First-principles data

Task: estimate the r2SCAN result for MgCu2Al3 in P4/mmm, No. 123.
Answer: bulk resistivity at room temperature 6.8 uOhm cm

Q: What does r2SCAN give for ScTiAl6 in P4/mmm, No. 123?
A: The bulk resistivity at room temperature is 11.1 uOhm cm.